{"compound": "H2 adsorbed on Mo(110) already carrying 10.7 F adatoms per square nanometre", "system": "slab cell with a surface area of 1.12 nm²", "method": "rev-vdW-DF2", "remark": "an adsorbed state may be short-lived; the layer has a lower arrangement that the search missed", "shortest bond from adsorbate H to surface Mo [Å]": 1.95, "H-H bond length within the adsorbate [Å]": 0.84}
{"compound": "amorphous In-Ga-Zn oxide (In:Ga:Zn = 1:1:2)", "system": "H atom (neighbours Ga at 1.68 Å (which has 3 O), Zn at 1.92 Å (3 O), In at 2.22 Å (5 O); nearest O at 2.70 and 2.71 Å) at an O vacancy holding one H (charge +1; as H on metal; the missing O was bonded to 1 In, 1 Ga and 2 Zn; nearest metals Zn at 1.9 Å, Ga at 1.9 Å, In at 2.2 Å, Zn at 2.4 Å and In at 3.4 Å)", "method": "LAK on r2SCAN geometries", "remark": "such values missed their lab check, which had only other elements; a learned potential made the glass", "quadrupole coupling C_Q of ²H [MHz]": 0.052, "field-gradient asymmetry η": 0.45}
{"compound": "Cu", "space_group": "Fm-3m", "system": "adsorbed atomic F on the (111) surface, unreconstructed, with the A step (close-packed, with a square microfacet), on the vicinal (557) surface with terraces 12.4 Å wide, one F per 7.6 Å of step", "method": "RPBE on rescaled PBEsol geometries", "remark": "not checked against measurements", "binding energy to the step (from its best terrace site to its best step site, positive if it gathers at steps) [eV]": 0.40, "change in the step energy per length (on moving the F from the terrace to the step) [meV/Å]": -51, "log10 of the ratio of its best step site's occupancy to its best terrace site's (dilute Boltzmann estimate at 25 °C)": 6.8, "log10 of the ratio of its best step site's occupancy to its best terrace site's (dilute Boltzmann estimate at 200 °C)": 4.3, "log10 of the ratio of its best step site's occupancy to its best terrace site's (dilute Boltzmann estimate at 400 °C)": 3.0}
{"compound": "single Ru atom on suspended pristine single-layer 1H-MoS2, 2% biaxial tension applied", "system": "where the atom settles on the sheet", "method": "r2SCAN+rVV10", "remark": "this method missed its lab check", "distance from the sheet's mid-plane [Å]": 2.66}
{"compound": "pristine (-111) facet of m-HfO2", "system": "O atom (bonded to Mo) of intact adsorbed MoO2Cl2, coverage = 0.76/nm2", "method": "r2SCAN ΔSCF on r2SCAN+rVV10 geometries", "remark": "its lab check passed, but had no case like this", "core-level O 1s binding energy (from the vacuum level of the adsorbate-free surface, calibrated to one measured line) [eV]": 536.17, "core-level O 1s binding-energy shift (relative to the substrate's own line) [eV]": 0.69, "initial-state part of the O 1s shift (relative to the substrate's own line) [eV]": 1.04, "final-state (screening) part of the O 1s shift (relative to the substrate's own line) [eV]": -0.35}
{"compound": "CaAgBi", "space_group": "P63/mmc", "system": "cell and coordinates from the r²SCAN meta-GGA", "method": "r2SCAN + Boltzmann transport with a constant mean free path", "remark": "not checked against measurements; without dispersion, so weakly bound layers or chains may lie too far apart; its Fermi surface is small, so slight doping could change this greatly", "transverse orbital magnetoresistance Δρ/ρ (averaged over three axes, with field times mean free path at 100 T nm) [%]": 7.3, "transverse orbital magnetoresistance Δρ/ρ (averaged over three axes, with field times mean free path at 1000 T nm) [%]": 280, "longitudinal orbital magnetoresistance Δρ/ρ (averaged over three axes, with field times mean free path at 100 T nm) [%]": 1.3, "longitudinal orbital magnetoresistance Δρ/ρ (averaged over three axes, with field times mean free path at 1000 T nm) [%]": 13}
{"compound": "RuSi", "space_group": "Pm-3m", "system": "chlorine-for-silicon substitution", "method": "r2SCAN", "remark": "not checked against measurements", "formation energy relative to that of Cl's most stable site (extreme Ru-rich limit, where a native defect costs no energy) [eV]": 0.00, "formation energy relative to that of Cl's most stable site (extreme Si-rich limit, where a native defect costs no energy) [eV]": 0.41, "formation energy relative to that of Cl's most stable site (chemical potentials midway between their two extremes) [eV]": 0.00}
{"compound": "baddeleyite (ZrO2)", "system": "complex of interstitial hydrogen and an oxygen monovacancy, charge -1, at a 4-fold site of O, C1 symmetry, local vibrational mode: the highest of 2", "method": "r2SCAN", "remark": "the structure may be metastable in r2SCAN", "isotope shift of the harmonic wavenumber (D in place of the defect's H) [cm-1]": -414.3, "harmonic H/D wavenumber ratio (D in place of the defect's H)": 1.401}
{"compound": "Si(100)-(2×1):H with one H bonded to each Si of every dimer", "system": "band of the bend of CH bonded to two C and Hf (mixed with the rock of CH3 bonded to N; the 2nd highest in wavenumber of 6 such; one mode per cell) at the reacting site after the step Si-H* + HfCp(NMe2)3 → Si-Hf(C5H5)(NMe2)2* + HNMe2, 1.2 nm² per periodic cell", "method": "PBEsol", "remark": "the product may have lower forms", "harmonic wavenumber [cm-1]": 1223}
{"compound": "gaseous BH(tBu)", "system": "name: (tert-butyl)hydridoboron", "method": "ωB97M-V//ωB97X-D3(BJ)", "remark": "not checked against measurements", "adiabatic ionization energy (the cation is rearranged) [eV]": 5.67}
{"compound": "protonolysis reaction NbCl5 + (CH3)2NNH2 → Nb(CH3N(CH3)NH)Cl4 + HCl in the gas phase", "method": "ωB97X-D3(BJ)", "activation entropy at 298 K and 1 bar (from separated reactants, singlet path) [J/(mol K)]": -186.4, "zero-point contribution to the activation enthalpy (from separated reactants, singlet path) [kJ/mol]": -7.8}
{"compound": "gaseous nacnac⁻", "system": "singlet, anion of: the neutral radical of the N,N'-dimethyl-2,4-pentanediiminato ligand", "method": "ωB97X-D3(BJ)", "least positive Hirshfeld charge on one CH3 group [e]": -0.04, "most positive Hirshfeld charge on one CH3 group [e]": -0.03, "least positive Hirshfeld charge on one N atom [e]": -0.33, "most positive Hirshfeld charge on one N atom [e]": -0.29, "least positive Hirshfeld charge on one C atom that bears no H [e]": -0.01, "most positive Hirshfeld charge on one C atom that bears no H [e]": 0.00}
{"compound": "aqueous acid–base equilibrium C7H6NO4⁺ ⇌ H⁺ + C7H5NO4", "system": "ligand, in any protonation state: dipicolinate", "method": "r2SCAN-D4/SMD//B3LYP-D4 with no outer waters and a literature proton hydration energy", "remark": "the same calculation in ωB97M-V/SMD missed its lab check; the method's mean absolute error on like measurements is 3.4 log units", "pKa at 25 °C": -3.1}
{"compound": "gas-phase abstraction Ru(PhEt)(chd) + OH → Ru(cyclo[C(CH2CH2)CHCHCHCHCH])(chd) + H2O", "system": "PhEt: ethylbenzene, chd: 1,3-cyclohexadiene", "method": "transition-state theory with Eckart tunneling on PW6B95-D3(BJ)//ωB97X-D3(BJ)", "remark": "not checked against measurements; overstated, as the saddle lies below the reactants", "log10 of the rate constant in cm³ molecule⁻¹ s⁻¹ (100 °C, high-pressure limit)": -11.7, "log10 of the rate constant in cm³ molecule⁻¹ s⁻¹ (200 °C, high-pressure limit)": -12.1, "log10 of the rate constant in cm³ molecule⁻¹ s⁻¹ (300 °C, high-pressure limit)": -12.3, "log10 of the rate constant in cm³ molecule⁻¹ s⁻¹ (400 °C, high-pressure limit)": -12.4}
{"compound": "monoclinic HfO2 (P21/c) missing 3.12% of its O atoms, with the resulting vacancies uncompensated", "system": "epitaxially matched to polar-phase (111) at 0% in-plane biaxial strain, oriented to minimize its own energy, Hf32O62 cell", "method": "r2SCAN+rVV10", "remark": "the monoclinic phase is strongly distorted", "effective coordination number of Hf": 6.1, "mean bond length of Hf [Å]": 2.115, "effective coordination number of O": 3.2, "mean bond length of O [Å]": 2.119}
{"compound": "4H-SiC", "space_group": "P63mc", "system": "interstitial B, 4H polytype, charge 0, spin 1/2, about Cs symmetry, nucleus: C with 4 Si at 1.84 to 1.91 Å, 2.63 Å from the atom with the most spin, mean of 2 alike", "method": "DD-PBE0 on HSE06 geometries", "remark": "this charge is never the stable one", "isotropic ¹³C hyperfine coupling a [MHz]": 19.6, "axial ¹³C hyperfine coupling b (A∥ = a + 2b) [MHz]": 2.77, "net spin on the atom (in its Voronoi cell) [electrons]": 0.028}